First-principles data

Mn2Sc (#227), cell parameters taken from ScOs2
functional: PBEsol+SOC
computed band gap: 0.00 eV

Sc3RuCo2Ga3 (P-62m)
functional: SevenNet-l3i5 (machine-learned potential)
shear modulus (Hill average): 22.48 GPa
Young's modulus (Hill average): 63.80 GPa
elastic constant C11: 178.8 GPa
elastic constant C12: 147.8 GPa
elastic constant C13: 100.3 GPa
elastic constant C33: 150.9 GPa

NbHf2Se2Te4 (P3m1), on the lattice of NbMo2Se2Te4
functional: DFT-PBEsol
density of states within about 0.2 eV of the Fermi level: 0.825 states/eV per atom

Pt2Al (Pmma), +3% biaxial strain in the (001) plane
functional: TASK
density of states within about 0.4 eV of the Fermi level: 0.241 states/eV per atom

IrNbO6Pb2 (#225)
functional: DFT (LDA)
remark: doubtful
hole mass (harmonic mean over directions): 1.484 m_e

Al3Ga2Lu3Ni (#189)
functional: SevenNet-l3i5 (machine-learned potential)
volume: 18.8 Å³ per atom

ZrTiMn2Cu8Ga4 (I4/mmm)
functional: PBEsol+DMFT
largest lasting moment of a d shell in the paramagnet: 3.579 μB
largest instantaneous moment of a d shell: 3.709 μB

Ga5NAs2Sb2 (R3m)
functional: MACE-MPA-0 (machine-learned potential)
elastic constant C11: 40.22 GPa
elastic constant C12: 78.36 GPa
elastic constant C13: 30.86 GPa
elastic constant C33: 103.3 GPa
elastic constant C44: 18.65 GPa

AsBa2BiO6 (#148), cell parameters taken from Ba2BiSbO6
functional: DFT-HSE06
remark: doubtful
mean electron effective mass: 0.30 electron masses

Cd5Mg2Te7 (#160)
functional: DFT-HSE06
computed band gap: 1.86 eV

AgAl4Co2Ru (#139)
functional: DFT-PBEsol
formation energy: -0.48 eV per atom

RuIr2Co2 (P-3m1), spins 120° spiral
functional: DFT-PBEsol
mean distance to the nearest neighbour: 2.527 Å

Bi3ClO4 (#123)
functional: AM05
formation energy: -1.23 eV per atom

As4Ga8N3Sb (#156)
functional: MACE-MPA-0 (machine-learned potential)
elastic constant C44: 26.76 GPa
Poisson's ratio (Hill average): 0.348
longitudinal speed of sound in a polycrystal: 4.234 km/s
transverse speed of sound in a polycrystal: 2.043 km/s
elastic Debye temperature: 253.9 K

BaCdP2Sr (#36)
functional: SevenNet-l3i5 (machine-learned potential)
lowest optical phonon at the zone centre (negative if imaginary): 60.24 cm⁻¹

ordered Cs0.5K0.5GeBi (#156)
functional: PET-OMat-S (machine-learned potential)
volume: 37.8 Å³ per atom